Crystal	Space group	System	Method	Remark	Electron effective mass [electron masses]
C₆H₃I₂NSe₃	P1̄	-	N12-SX	doubtful	1.83
PbSrH₂O₂ClBr	P3m1	-0.8% uniaxial strain along [11-20]	r²SCAN	-	0.51
double perovskite strontium aluminum niobate	-	-1.5% biaxial strain in the (001) plane	GGA-PBEsol	-	0.83
tungsten trioxide (WO₃)	P2₁/c	-	LDA	-	0.47